Simulation summary

At the r2SCAN with spin–orbit coupling level, ZrGa2-type Al2Ti (axes labelled so that a is shorter than b) (remark: not checked against measurements) shows a total Fermi surface area, summed over both spins of 16.3 Å⁻², a vF (Fermi-surface average) of 4.96 ×10⁵ m/s and an electronic density of states at the Fermi energy, N(EF) of 0.363 states/(eV atom). At the RPBE level, D022 Ni3Ta (space group I4/mmm, tetragonal) (remark: not checked against measurements) shows a total Fermi surface area, summed over both spins of 22.1 Å⁻², a vF (Fermi-surface average) of 4.74 ×10⁵ m/s and an electronic density of states at the Fermi energy, N(EF) of 0.404 states/(eV atom). According to RPBE, Be2Ta3 (space group P4/mbm, tetragonal) (remark: not checked against measurements) has a total Fermi surface area, summed over both spins of 31.5 Å⁻², a vF (Fermi-surface average) of 4.06 ×10⁵ m/s and an electronic density of states at the Fermi energy, N(EF) of 0.763 states/(eV atom). At the RPBE level, In2LiPd (space group Fm-3m, cubic) (remark: not checked against measurements) shows a total Fermi surface area, summed over both spins of 26.1 Å⁻², a vF (Fermi-surface average) of 11.2 ×10⁵ m/s and an electronic density of states at the Fermi energy, N(EF) of 0.289 states/(eV atom). At the HSE06 level, L12 Rh3V (remark: not checked against measurements; this method has a lower state, which isn't used) shows a total Fermi surface area, summed over both spins of 30.1 Å⁻², a vF (Fermi-surface average) of 7.20 ×10⁵ m/s and an electronic density of states at the Fermi energy, N(EF) of 0.389 states/(eV atom). According to PBEsol, AuCu3-type MgPd3 (remark: not checked against measurements) has a total Fermi surface area, summed over both spins of 40.5 Å⁻², a vF (Fermi-surface average) of 5.55 ×10⁵ m/s and an electronic density of states at the Fermi energy, N(EF) of 1.05 states/(eV atom). At the PBEsol level, D022 Pd3Ta (space group I4/mmm, tetragonal) (remark: not checked against measurements) shows a total Fermi surface area, summed over both spins of 20.5 Å⁻², a vF (Fermi-surface average) of 6.07 ×10⁵ m/s and an electronic density of states at the Fermi energy, N(EF) of 0.340 states/(eV atom). According to LAK, L12 NbZn3 (remark: not checked against measurements) has a total Fermi surface area, summed over both spins of 20.2 Å⁻², a vF (Fermi-surface average) of 6.56 ×10⁵ m/s and an electronic density of states at the Fermi energy, N(EF) of 0.316 states/(eV atom). At the RPBE level, ZrSi2-type hafnium disilicide (remark: not checked against measurements) shows a total Fermi surface area, summed over both spins of 14.3 Å⁻², a vF (Fermi-surface average) of 6.61 ×10⁵ m/s and an electronic density of states at the Fermi energy, N(EF) of 0.243 states/(eV atom). At the LAK level, beta-dimolybdenum nitride (remark: not checked against measurements; the lattice has imaginary phonons at 295 K in one or more functionals) shows a total Fermi surface area, summed over both spins of 36.8 Å⁻², a vF (Fermi-surface average) of 4.70 ×10⁵ m/s and an electronic density of states at the Fermi energy, N(EF) of 0.636 states/(eV atom). At the r2SCAN level, CsCl-type LuPd (space group Pm-3m, cubic) (remark: not checked against measurements) shows a total Fermi surface area, summed over both spins of 36.3 Å⁻², a vF (Fermi-surface average) of 8.78 ×10⁵ m/s and an electronic density of states at the Fermi energy, N(EF) of 0.519 states/(eV atom). According to r2SCAN with spin–orbit coupling, tetragonal tin monophosphide (remark: not checked against measurements) has a total Fermi surface area, summed over both spins of 24.2 Å⁻², a vF (Fermi-surface average) of 14.1 ×10⁵ m/s and an electronic density of states at the Fermi energy, N(EF) of 0.245 states/(eV atom). At the LAK level, AuIn2 (space group Fm-3m, cubic) (remark: not checked against measurements) shows a total Fermi surface area, summed over both spins of 26.8 Å⁻², a vF (Fermi-surface average) of 13.5 ×10⁵ m/s and an electronic density of states at the Fermi energy, N(EF) of 0.314 states/(eV atom). According to RPBE, nickel beryllide (space group Pm-3m, cubic) (remark: not checked against measurements; the lattice has imaginary phonons at 295 K in one or more functionals) has a total Fermi surface area, summed over both spins of 41.8 Å⁻², a vF (Fermi-surface average) of 5.99 ×10⁵ m/s and an electronic density of states at the Fermi energy, N(EF) of 0.705 states/(eV atom). At the RPBE level, L12 trinickel silicide (remark: not checked against measurements) shows a total Fermi surface area, summed over both spins of 11.1 Å⁻², a vF (Fermi-surface average) of 1.70 ×10⁵ m/s and an electronic density of states at the Fermi energy, N(EF) of 0.585 states/(eV atom). According to LAK, RhZn (space group Pm-3m, cubic) (remark: not checked against measurements) has a total Fermi surface area, summed over both spins of 41.6 Å⁻², a vF (Fermi-surface average) of 8.09 ×10⁵ m/s and an electronic density of states at the Fermi energy, N(EF) of 0.443 states/(eV atom). According to LAK, Ca2Pd3Ge (space group R-3m) (remark: not checked against measurements) has a total Fermi surface area, summed over both spins of 12.2 Å⁻², a vF (Fermi-surface average) of 7.28 ×10⁵ m/s and an electronic density of states at the Fermi energy, N(EF) of 0.216 states/(eV atom). According to r2SCAN, CuNiSb2 (space group P-3m1, trigonal) (remark: not checked against measurements) has a total Fermi surface area, summed over both spins of 26.3 Å⁻², a vF (Fermi-surface average) of 9.20 ×10⁵ m/s and an electronic density of states at the Fermi energy, N(EF) of 0.348 states/(eV atom). According to HSE06, α-molybdenum disilicide (space group I4/mmm, tetragonal) (remark: not checked against measurements) has a total Fermi surface area, summed over both spins of 4.20 Å⁻², a vF (Fermi-surface average) of 6.84 ×10⁵ m/s and an electronic density of states at the Fermi energy, N(EF) of 0.0520 states/(eV atom). At the r2SCAN level, LiIrIn2 (space group Fm-3m) (remark: not checked against measurements) shows a total Fermi surface area, summed over both spins of 31.4 Å⁻², a vF (Fermi-surface average) of 9.92 ×10⁵ m/s and an electronic density of states at the Fermi energy, N(EF) of 0.350 states/(eV atom). According to RPBE, GeRh3Y2 (space group R-3m, rhombohedral) (remark: not checked against measurements) has a total Fermi surface area, summed over both spins of 22.2 Å⁻², a vF (Fermi-surface average) of 4.80 ×10⁵ m/s and an electronic density of states at the Fermi energy, N(EF) of 0.596 states/(eV atom). At the RPBE level, MgPPd5 (space group P4/mmm, tetragonal) (remark: not checked against measurements) shows a total Fermi surface area, summed over both spins of 16.2 Å⁻², a vF (Fermi-surface average) of 6.02 ×10⁵ m/s and an electronic density of states at the Fermi energy, N(EF) of 0.286 states/(eV atom). At the PBEsol level, L12 ScPd3 (space group Pm-3m) (remark: not checked against measurements) shows a total Fermi surface area, summed over both spins of 27.3 Å⁻², a vF (Fermi-surface average) of 5.29 ×10⁵ m/s and an electronic density of states at the Fermi energy, N(EF) of 0.680 states/(eV atom). At the r2SCAN with spin–orbit coupling level, C54 TiGe2 (space group Fddd) (with a the shortest axis and c the longest) (remark: not checked against measurements) shows a total Fermi surface area, summed over both spins of 21.4 Å⁻², a vF (Fermi-surface average) of 7.32 ×10⁵ m/s and an electronic density of states at the Fermi energy, N(EF) of 0.325 states/(eV atom).